First-principles data

formula  system  functional  remark  energy of the product relative to the separated reactants [eV]
clean GaN(10-10) surface  reaction H2O(g) → OH* + H* (dissociative adsorption; OH goes to the Ga atom and H to the N atom) at two bonded surface atoms (bare Ga and bare N), 1.32 nm² cell  RPBE//r2SCAN+rVV10  not checked against measurements  -1.92